With optB88-vdW//rev-vdW-DF2, we obtain for CHNH* → CNH* + H* on Ru(10-11) (remark: not checked against measurements) a ΔE of reaction with adsorbates at infinite separation of 0.04 eV. Calculations on the gas-phase dissociation Sn(OH)(OiPr)⁺ → Sn(OiPr) + OH⁺ with ωB97M-V//ωB97X-D3(BJ) (remark: not checked against measurements) yield a dissociation energy at 0 K of 8.28 eV. Calculations on CH2CH* → C2H2* + H* on Al/Co-terminated CoAl(110) with harmonic transition-state theory on RPBE//rev-vdW-DF2 yield a log10 of the rate constant of the forward reaction in s⁻¹ at 200 °C of 7.8, a log10 of the rate constant of the forward reaction in s⁻¹ at 300 °C of 8.7, a log10 of the rate constant of the forward reaction in s⁻¹ at 400 °C of 9.4 and a lg(k_rev/s⁻¹) at 300 °C, site-normalised, unit coverages of 2.2. With DFT (r2SCAN), we obtain for an Ba atom dissolved interstitially in amorphous SiO2 (EF at midgap) (remark: not checked against measurements; a learned potential made the glass) a ground-state charge state of 2 e. Calculations on polar orthorhombic (Pca21) ZrO2 with Sn on 12.5% of the cation sites (stress-free, Zr28Sn4O64 SQS supercell, one configuration) with r2SCAN+rVV10 (remark: not checked against measurements) yield a Hill-averaged bulk modulus of 164 GPa and an isotropic aggregate shear modulus, (GV + GR)/2 of 101 GPa. With B2GP-PLYP-D3(BJ)//ωB97X-D3(BJ), we obtain for the electron-induced dipolar dissociation of gaseous Ge(NH2)3 into Ge(NH2)2⁺ and NH2⁻ (remark: not checked against measurements) a thermochemical threshold at 0 K of 9.44 eV. Calculations on the gas-phase reaction Si(CH3)3(N(CH3)2) + HOSiH2OSiH2OH → Si(CH3)3(OSiH2OSiH2OH) + HN(CH3)2 (second reactant: a molecular model of a pair of neighbouring silanols; surface modeled: silica) with transition-state theory with Eckart tunneling on ωB97M-V//ωB97X-D3(BJ) (remark: not checked against measurements; a proton relay through the neighboring OH wasn't searched, and can be far lower; part of the path wasn't followed, so the barrier may be higher) yield a log10 of the fraction of collisions leading to reaction at 100 °C (high-pressure limit) of -11.4, a log10 of the fraction of collisions leading to reaction at 200 °C (high-pressure limit) of -10.8, a log10 of the fraction of collisions leading to reaction at 300 °C (high-pressure limit) of -10.3 and a log10 of the fraction of collisions leading to reaction at 400 °C (high-pressure limit) of -10.0. With rev-vdW-DF2//r2SCAN+rVV10, we obtain for F-substituted β-Ga2O3(010) (rearranged, initially clean, 2.9 O replaced per nm², 2 F per replaced O) (A = 1.37 nm² per surface cell) (remark: a rebuilt layer, which a real surface needn't reach) a ΔV_vac relative to the unmodified surface, referenced to the bulk-like potential in the slab interior of -0.83 eV. Calculations on an In atom (bonded to 6 O at 2.11 to 2.45 Å) in a-InGaZnO4 cooled at a rate of 270 × 10¹² K/s (defect-free, melt-quenched sample 8) with HSE06 on r2SCAN geometries (remark: such values missed their lab check, which had only other elements; a learned potential made the glass) yield a quadrupole coupling constant C_Q of ¹¹⁵In of -232 MHz. With CCSD(T)//ωB97X-D3(BJ), we obtain for the gas-phase dissociative electron attachment e⁻ + AgCp → Ag⁻ + Cp (remark: not checked against measurements) a thermochemical threshold at 0 K of 0.30 eV. Calculations on an isolated neutral S–Pb atom pair (lowest-energy electronic solution found, classical scattering integral over the repulsive part of the pair potential, energy as ECM) with scalar-relativistic CCSD(T) (remark: not checked against measurements) yield a momentum transfer cross-section σmt at a collision energy of 100 eV of 4.49 Å², a momentum transfer cross-section σmt at a collision energy of 300 eV of 2.76 Å², a momentum transfer cross-section σmt at a collision energy of 1000 eV of 1.49 Å² and a momentum transfer cross-section σmt at a collision energy of 3000 eV of 0.754 Å². Calculations on CH3OH* → CH3O* + H* on Mo(110) already carrying 10.7 × 10¹⁴ F adatoms/cm² (lateral cell area: 1.12 nm²) with harmonic transition-state theory on optB88-vdW//rev-vdW-DF2 (remark: the same calculation in rev-vdW-DF2 missed its lab check on clean surfaces' barriers; the layer has a lower arrangement that the search missed; the barrier may be too high, as the path starts above the reactants' lowest state; counts from the reactant's rearranged layer; the top may be too high, as its layer is in a higher form than the reactant's) yield a lg(k_rev/s⁻¹) at 300 °C, site-normalised, unit coverages of -3.4. Calculations on the etch step (*N)3Si(NH2) + HF(g) + HF(g) → (*N)2SiF(NH2) + *NH + HF(g) (HF breaking the Si-N back bond, with a second HF as the proton's relay) on β-phase Si3N4 (10-10) surface functionalized with NH2 at 4.5 groups/nm² and NH at 4.5 groups/nm² (1.32 nm² slab model) with r2SCAN+rVV10 (remark: not checked against measurements; a better way to the gas may need less) yield an energy required to desorb the volatile reaction product of 0.96 eV. With DFT-PBEsol, we obtain for AuAl2 (purple plague) in Fm-3m (fluorite lattice, pulled along [100], free to deform laterally and in shear) a Cauchy stress at 15% tensile strain of 10.1 GPa. With LDA on r2SCAN+rVV10 geometries, we obtain for tetragonal PbTiO3 with Sn replacing Ti at the 180° domain wall on (100) (under SrTiO3 epitaxial constraint on a and b, charge state 0, defect at (0.5, 0.5, 0.5) in paraelectric-cell coordinates, wall area per defect 65 Å²) (remark: not checked against measurements) a defect–domain-wall binding energy (positive = attractive) of 0.111 eV and a magnitude of the defect energy difference between the two domains of 0.002 eV. With PBE0-D3(BJ)//ωB97X-D3(BJ), we obtain for gaseous NiH(acac) (name: (acetylacetonato)hydridonickel) (remark: not checked against measurements) a vertical IE of 8.63 eV, an adiabatic ionization potential of 8.25 eV, an EA_vert of 0.71 eV, an adiabatic EA of 1.17 eV and an anion vertical electron detachment energy (VEDE) of 1.45 eV. With CCSD(T)//ωB97X-D3(BJ), we obtain for the gas-phase dissociative ionization e⁻ + AlMe2(vinyl) → AlMe2 + C2H3⁺ + 2 e⁻ (remark: not checked against measurements) a thermochemical threshold at 0 K of 12.57 eV. Calculations on the Zn_Li point defect in R3c LiNbO3, located at the 180° domain wall with wall plane (11-20) (Y wall, defect charge +1, fractional position (0.25, 0.25, 0.25) in the non-polar parent's rhombohedral cell, areal density one defect per 82 Å²) with HSE06 on r2SCAN+rVV10 geometries (remark: not checked against measurements; uncorrected for its images' field, which can attract the wall) yield a defect–domain-wall binding energy (positive = attractive) of 0.009 eV and a magnitude of the defect energy difference between the two domains of 0.001 eV. With PBE0-D3(BJ)//ωB97X-D3(BJ), we obtain for gas-phase formation of a rearranged OAc⁺ ion via e⁻ + Al(OAc)3 → Al(OAc)2 + OAc⁺ + 2e⁻ (remark: not checked against measurements) a thermochemical threshold at 0 K of 13.57 eV. With RPBE//rev-vdW-DF2, we obtain for the NiCl2 + SiH3 → NiCl + SiH3Cl reaction with all species adsorbed on Si-terminated NiSi2(111) (remark: the saddle is only one stage's, and another may be higher; DFT didn't follow the whole path) a ΔE‡ from the separately adsorbed reactants of 0.83 eV. With PBE0-D3(BJ), we obtain for the gas-phase reaction GeMe3(NHtBu) → GeMe3 + NHtBu (remark: not checked against measurements) a BDE at 298 K of 328.8 kJ/mol and a reaction entropy ΔSr (298 K, 1 bar) of 193 J/(mol K). With r2SCAN+rVV10, we obtain for layered hexagonal AlN doped with 16.7 cat% B, held flat (+3% biaxial strain relative to the wurtzite phase's (0001) plane, one Al40B8N48 SQS cell) a unit-cell volume per cation site of 18.99 Å^3, an axial ratio c/a of 1.460 and a σin-plane, mean (+ tensile, − compressive) of -1.8 GPa. Calculations on the Σ11 (113)[1-10] symmetric tilt grain boundary in fcc Ir with PBEsol + Landauer transport (remark: the same calculation in r2SCAN missed its lab check) yield a specific resistance of 0.281 fΩ m², a R̄ of 36.6 % and a conductance per area from the Landauer formula of 1.301 ×10¹⁵ S/m². With r2SCAN + a Boltzmann size-effect model, we obtain for W2CoB2 in Immm (single-crystalline, (001) top surface, I ∥ [100], specularity parameter p = 0 at all surfaces) (remark: not checked against measurements; its bulk resistivity comes from a calculation that missed its lab check) a 295 K resistivity of a 5 nm-thick film of 25.8 μΩ-cm, a 295 K resistivity of a 10 nm-thick film of 22.0 μΩ-cm and a 295 K resistivity of a 20 nm-thick film of 19.9 μΩ-cm.